Within PBE0, CsRb₃Li₂Sb₂ [Pm, #6] is found to have a calculated band gap of 2.0 eV.

a (100)-oriented Na₂BaSiSe₄ surface [I-42m, #121] (3.7 Å film) was studied in HSE12s, where its calculated band gap equals 2.6 eV.

a (110)-oriented Sr₃Mg₂Al₄ surface [C2/m, #12] (8.8 Å film) was studied in HISS, where its calculated band gap equals 0.0 eV.

Within HISS+SOC, the (100) surface of Cs2TlCl5 [I4mm] (11.6 Å film) is found to have a calculated band gap of 4.1 eV.

Within DFT-r2SCAN, the (110) surface of Co2ZnSi [Fm-3m] (3.9 Å film) is found to have a calculated band gap of 0.0 eV.

Within DFT-r2SCAN, the (100) surface of ZrPd6Au2 [C2/m] (8.4 Å film) is found to have a calculated band gap of 0.0 eV.

Within DFT-HSE06, a (001)-oriented TiPt₄ surface [Imma, #74] (14.0 Å film) is found to have a calculated band gap of 0.0 eV.

Heusler MgPd₂Sb was studied in HSE03+SOC, where its calculated band gap equals 0.0 eV.

a (010)-oriented CdZnS₂ surface [Cm, #8] (5.9 Å film) was studied in HISS, where its calculated band gap equals 3.5 eV.

Sc₃HfO [Cm, #8] was studied in DFT-HSE06, where its calculated band gap equals 0.0 eV.

a (010)-oriented CdHg₂SeTe₂ surface [Cmc2₁, #36] (11.7 Å film) was studied in HSE12s, where its calculated band gap equals 1.3 eV.

Al₃AsSb₂ [P6₃mc, #186] was studied in HSEsol, where its calculated band gap equals 0.9 eV.

Within DFT-HSE06, a (101)-oriented CaFeC surface [P4/nmm, #129] (12.6 Å film) is found to have a calculated band gap of 0.0 eV.

a (100)-oriented TaVMo surface [P4/nmm, #129] (4.7 Å film) was studied in DFT-HSE06, where its calculated band gap equals 0.0 eV.

Within DFT-HSE06, a (100)-oriented PdZrAs₂ surface [P4/nmm, #129] (9.7 Å film) is found to have a calculated band gap of 0.0 eV.

Within DD-RSH-CAM, Hg₂NCl [P6₃/mmc, #194] is found to have a calculated band gap of 3.4 eV.

Within DFT-r2SCAN, a 2D sheet of SbSeCl [P3m1, #156] (1 layer) is found to have a calculated band gap of 1.6 eV.

Within DFT-HSE06, a (101)-oriented CrAl₄ surface [I4/m, #87] (12.1 Å film) is found to have a calculated band gap of 0.0 eV.

In the lab, bulk LuCu2Si2 (I4/mmm) shows a band gap of 0 eV (a metal, no gap). The (100) surface of LuCu2Si2 [I4/mmm] (5.8 Å film) was studied in DFT-PBEsol, where its calculated band gap equals 0.0 eV.

Within HISS, a (11-20)-oriented Ta₂TiSiC₄ surface [P3m1, #156] (4.9 Å film) is found to have a calculated band gap of 0.6 eV.

Nd₂CN₂O₂ [P-3m1, #164] was studied in DFT-HSE06, where its calculated band gap equals 4.6 eV.

a (10-10)-oriented PdNiF₆ surface [R-3, #148] (7.1 Å film) was studied in HSE12, where its calculated band gap equals 1.2 eV.

Within BEEF-vdW, a (110)-oriented MoMn₂Ga surface [Fm-3m, #225] (8.2 Å film) (remark: doubtful) is found to have a calculated band gap of 0.0 eV.

a (110)-oriented NaCl-type americium phosphide surface (11.9 Å film) was studied in DFT-PBEsol, where its calculated band gap equals 0.0 eV.

Within DFT-HSE06, the (100) surface of Ir3Co [I4/mmm] (3.7 Å film) is found to have a calculated band gap of 0.0 eV.

As measured, GaP (cubic, F-43m) has a band gap of 2.26 eV (300 K). gallium phosphide (GaP) [R-3m, #166] was studied in DFT-HSE06, where its calculated band gap equals 1.4 eV.

Within DFT-HSE06, a film with its surfaces parallel to the (100) planes of Pt₂Pd₃Zn₂ (about 13 Å thick (on the ordered crystal's own axes), with Ni for the outermost Pd) is found to have a calculated band gap of 0.0 eV.

Measurements on VO2 (monoclinic M1, P21/c) find an optical gap of 0.6 eV. Within HSE12s, VO2 [Pbca] is found to have a calculated band gap of 2.6 eV.

Within DFT-HSE06, Hf₄MoGe₃ [I4/mcm, #140] is found to have a calculated band gap of 0.0 eV.

Within DFT-HSE06, a (100)-oriented Cs₅HBr₄ surface [I4/mmm, #139] (10.1 Å film) is found to have a calculated band gap of 3.2 eV.

a (100)-oriented Sr₄Sn₂Bi₅ surface [P2/m, #10] (16.0 Å film) was studied in DFT-HSE06, where its calculated band gap equals 0.0 eV.

LaRhBN [P4/nmm, #129] was studied in PBEsol+DMFT, where its calculated band gap equals 0.0 eV.